{"formula": "Cl substitutional at the Se site of freestanding single-layer InSe", "xc": "r2SCAN+rVV10 + spin-orbit coupling", "remark": "a shallow level, mostly set by the cell's size; depends on the cell's size; such values missed their lab check", "transition level above valence band (+1/0) [eV]": 1.65, "transition level below conduction band (+1/0) [eV]": 0.40, "transition level relative to the vacuum level (+1/0) [eV]": -4.59}
{"formula": "aqueous-phase silicon–nitrogen bond hydrolysis assisted by H₃PO₄ in silicon nitride modeled as the Si(NHSiH₃)F₂-NHSiH₃ cluster", "case": "3 additional explicit H₂O, etchant at 1 mol L⁻¹, associative reaction path", "xc": "ωB97M-V/SMD//B3LYP-D4", "remark": "this method missed its lab check", "electronic energy of the sixth intermediate relative to the separated reactants (adduct) [kJ/mol]": -71.2, "electronic energy of the seventh transition state relative to the separated reactants (H transfer) [kJ/mol]": -39.8, "electronic energy of the seventh intermediate relative to the separated reactants (adduct) [kJ/mol]": -75.0, "electronic energy of the eighth transition state relative to the separated reactants (Si-N breaks) [kJ/mol]": -44.9, "electronic energy of the product complex relative to the separated reactants [kJ/mol]": -115.1}